First-principles data

Au1 I4 In1 (P2_1/m, No. 11) by r2SCAN+rVV10 (remark: the crystal is unstable) => energy required to liberate iodine as a solid -0.29 eV per I atom